Within HSE06 + one-dimensional multiphonon theory, the point defect Co_Ti in anatase (TiO2) (net spin 4 μB at charge -1 and 3 μB at charge -2) (remark: the host also self-traps holes; from an extrapolated curve; other routes probably dominate; such values missed their lab check badly, and real capture can be far faster) is found to have a direct multiphonon hole capture cross-section at 300 K, charge state -2 of 5.8e-20 cm², a direct multiphonon hole capture cross-section at 150 K, charge state -2 of 3.5e-20 cm², a direct multiphonon hole capture cross-section at 450 K, charge state -2 of 1.8e-19 cm², a direct multiphonon rate coefficient for hole capture at T = 300 K into the defect with initial charge q = -2 of 5.6e-13 cm³/s and an apparent activation energy Eσ for hole capture at charge -2, from the cross-section near 300 K of 0.05 eV.
Within DD-r2SCAN + one-dimensional multiphonon theory with HSE06 coupling, the (Nb_Hf–Si_Hf) defect complex in monoclinic HfO2 (net spin 0 μB at charge +1 and 1 μB at charge 0) (remark: from an extrapolated curve; other routes probably dominate; such values missed their lab check badly, and real capture can be far faster) is found to have a direct MPE electron capture cross section at 300 K (initial charge +1) of 4.8e-17 cm².
The (C_Si–Cr_i) defect complex in Si (net spin 5 μB at charge +1 and 4 μB at charge 0, in a metastable form at charge +1) was studied in HISS + one-dimensional multiphonon theory with HSE06 coupling (remark: the pair isn't bound at some charges; the carrier changes its orbital on the way; a lower electronic state isn't ruled out; from an extrapolated curve; such values missed their lab check badly, and real capture can be far faster), where its direct MPE electron capture cross section at 300 K (initial charge +1) equals 2.2e-14 cm².
The point defect Tc_Ge in tetragonal GeO2 (net spin 1 μB at charge +2 and 2 μB at charge +1) was studied in HSE06 + one-dimensional multiphonon theory (remark: such values missed their lab check badly, and real capture can be far faster), where its direct multiphonon hole capture cross-section at 300 K, charge state +1 equals 8.8e-19 cm², its direct multiphonon hole capture cross-section at 150 K, charge state +1 equals 1.5e-19 cm², its direct multiphonon hole capture cross-section at 450 K, charge state +1 equals 1.9e-18 cm², its direct multiphonon rate coefficient for hole capture at T = 300 K into the defect with initial charge q = +1 equals 9e-12 cm³/s and its apparent activation energy Eσ for hole capture at charge +1, from the cross-section near 300 K equals 0.05 eV.